Calculated properties

Compound & Space group & System & Theory & Remark & Nearest-neighbour Cd–O distance, charge state +1 [Å] & Distance of the Cd atom from the lattice site, charge +1 [Å] \\
\hline
monoclinic ZrO2 & P21/c, No. 14 & Cd dopant on a Zr site & r2SCAN & this charge state isn't settled & 2.21 & 0.26 \\